monoclinic HfO2, La–W complex (La_Hf–W_Hf), charge -1, spin 1, about C1 symmetry, nucleus: Hf with 7 O at 2.05 to 2.26 Å, 3.4 Å from the atom with the most spin
functional: DD-PBE0 on HSE06 geometries
remark: hardly checked against measurements for such a metal; the isotropic part lacks core polarization
Hf-177 isotropic HFCC: 6.82 MHz
¹⁷⁷Hf dipolar HFC A_dip (A∥ = A_iso + 2A_dip): -0.21 MHz